- monoclinic K3Mo2O8 [C2/c]: r²SCAN+U shear modulus 11 GPa, Young's modulus 30 GPa
- CsRbNa2HfO4 [Ima2]: r²SCAN+rVV10 shear modulus 12 GPa, Young's modulus 32 GPa
- Hf2VSi2 [P4/mbm]: r²SCAN shear modulus 111 GPa, Young's modulus 270 GPa
- cubic CdSc2S4 [Fd-3m]: r²SCAN+rVV10 shear modulus 26 GPa, Young's modulus 70 GPa
- tetragonal Gd5IrTe4 [I4/m]: r²SCAN+rVV10 shear modulus 34 GPa, Young's modulus 85 GPa
- rhombohedral Y6IrO12 [R-3]: r²SCAN shear modulus 72 GPa, Young's modulus 186 GPa
- hexagonal CrHf2N4 [P6_3/mmc]: r²SCAN shear modulus 94 GPa, Young's modulus 246 GPa
- tetragonal In2TeSe4 [I4/m]: r²SCAN+rVV10 shear modulus 18 GPa, Young's modulus 44 GPa
- orthorhombic Ti3BO [Cmcm]: r²SCAN shear modulus 128 GPa, Young's modulus 319 GPa
- hexagonal Ca5Sb3 [P6_3/mcm]: r²SCAN shear modulus 27 GPa, Young's modulus 66 GPa
- triclinic Y7CmSi8O28 [P1]: r²SCAN shear modulus 61 GPa, Young's modulus 156 GPa
- orthorhombic Li11Ti24N36 [Cmmm]: r²SCAN shear modulus 148 GPa, Young's modulus 362 GPa